Computed values

Si–Br bond rupture by F⁻(aq) in the post-halogen-etch silicon model cluster Si(SiH3)3–Br, with 4 extra explicit water molecules and 1 M etchant, via an associative route; ωB97M-V/C-PCM//B3LYP-D4 (remark: this method missed its lab check); G_rel of the intermediate (adduct, 25 °C, separated reactants as reference) -51.1 kJ/mol; relative Gibbs energy of the post-reaction complex (25 °C, separated reactants as zero) -53.0 kJ/mol
aqueous GaCl2(H2O)-OGa(OH)2(H2O) + H3PO4 reaction (Ga–O cleavage, Ga2O3 cluster model), 3 extra explicit H2O, [etchant] = 1 M, incoming ligand coordinates to the metal first; PBE0-D3(BJ)/SMD//B3LYP-D4 (remark: this method missed its lab check; a structure keeps a stray imaginary mode; includes the metal's uptake of water; the metal may hold too few waters; forms with a further bridge, which can be much lower, were left out); G_rel of the intermediate after coordination of a new non-water ligand to the metal and before bond cleavage (25 °C, reference: separated reactants) -39.5 kJ/mol